DFT results

Q: What does DFT (r2SCAN) give for Nb<sub>4</sub>Li<sub>3</sub> (P6/mmm, hexagonal)?
A: The calculated energy gap is 0.0 eV.

Task: estimate the DFT (PBEsol) result for La<sub>2</sub>OsRhSi<sub>4</sub> (Amm2, orthorhombic) (uniaxial strain ∥ [100]: -2%).
Answer: near-Fermi-level density of states (DOS, window half-width ≈ 0.2 eV) 0.444 states/eV per atom, elastic strain energy 4.261 meV per atom and uniaxial stress σ (positive in tension) -3.468 GPa

Task: estimate the PET-OMAD-S (machine-learned potential) result for Ru<sub>2</sub>PtPdNi<sub>4</sub> (Pmm2, orthorhombic) (+2% (010) biaxial strain).
Answer: average volume per atom 13 Å^3/atom

Q: What does DFT (r2SCAN) give for tin dioxide (SnO<sub>2</sub>) (P2<sub>1</sub>/c, monoclinic) (remark: without LO-TO splitting)?
A: The maximum zone-center phonon frequency (no LO-TO splitting) is 830 1/cm.
Experimentally, SnO2 (rutile, P42/mnm) has a highest zone-centre phonon of 777 cm⁻¹ (single crystal, B2g mode).

Q: What does SevenNet-l3i5+D3(BJ) (machine-learned potential) give for Ge<sub>3</sub>SbO<sub>4</sub>F<sub>3</sub> (P1, triclinic)?
A: The formation energy is -1.6 eV/atom.

Task: estimate the hybrid DFT (HSE06) result for TiNiCuAl (P-3m1, trigonal) (with the lattice vectors of HfNiCuAl).
Answer: near-Fermi-level density of states (DOS, window half-width ≈ 0.2 eV) 0.403 states/eV per atom

Q: What does DFT (r2SCAN) give for KCd<sub>4</sub>Bi<sub>3</sub> (P4/mmm, tetragonal)?
A: The near-Fermi-level density of states (DOS, window half-width ≈ 0.2 eV) is 0.126 states/eV per atom.

Task: estimate the r2SCAN+rVV10 result for Sr<sub>6</sub>Ga<sub>2</sub>O (Fm-3m, cubic).
Answer: formation energy -0.8 eV/atom

Task: estimate the PET-MAD-S 1.6 (machine-learned potential) result for Ti<sub>3</sub>NbCu<sub>2</sub> (P4/mmm, tetragonal).
Answer: formation energy 0.0 eV/atom

Task: estimate the DFT (PBEsol) result for AgCuZnSnTe<sub>4</sub> (Aem2, orthorhombic).
Answer: formation energy -0.1 eV/atom

Q: What does r2SCAN+rVV10 give for FeRu5Si4 (P4/mmm) (remark: not the ground state)?
A: The calculated energy gap is 0.0 eV.

Q: What does GW (G0W0 from r2SCAN) give for S8O (Pca21) (at 6 GPa)?
A: The calculated E<sub>g</sub> (direct) is 3.102 eV.